Simulation summary

Within r2SCAN+rVV10, a free-standing (110) film of 6 cation layers cut from non-polar orthorhombic (Pbcn) HfO2 (indexed on a 4.9 × 5.7 × 5.2 Å cell, bare) (remark: not checked against measurements) is found to have a mean bond length of O bound to 2 cations (at the surface) of 1.99 Å, a mean Bader charge of O bound to 2 cations (at the surface) of -1.25 e, a mean bond length of O bound to 3 cations (at the surface) of 2.08 Å and a mean Bader charge of O bound to 3 cations (at the surface) of -1.34 e.

Within r2SCAN+rVV10, a vacuum-separated ZrO2 (110) slab containing 6 cation planes and constructed from the tetragonal structure (space group P42/nmc) (indexed on a 3.6 × 3.6 × 5.2 Å cell, with 1 H2O taken up on each face per 26 Å² cell) (remark: not checked against measurements; it may have no barrier to the lower form; sensitive to the arrangement of H; only metastable) is found to have a mean bond length of O bound to 2 cations (at the face with the lower vacuum level) of 2.04 Å, a mean Bader charge of O bound to 2 cations (at the face with the lower vacuum level) of -1.26 e, a mean bond length of O bound to 3 cations (at the face with the lower vacuum level) of 2.16 Å, a mean Bader charge of O bound to 3 cations (at the face with the lower vacuum level) of -1.36 e, a mean bond length of OH bound to 2 cations (at the face with the lower vacuum level) of 2.19 Å and a mean Bader charge of OH bound to 2 cations (at the face with the lower vacuum level) of -0.68 e.